Simulation summary

PBEsol predicts that the band of the Si-O stretch of OH bonded to Si (mixed with the bend of OH bonded to Si; motion of the slab's own bonds; 10 modes per cell) at the reacting site before the step O-H* + RuCpEt(CO)2 → O-Ru(C5H5)(CO)2* + C2H6 on Q³ α-cristobalite SiO2(101) surface (4.9 SiOH nm⁻²) (1.6 nm² surface cell) (remark: such values missed their lab check in r2SCAN+rVV10) has an intensity-weighted average harmonic wavenumber of 913 cm-1.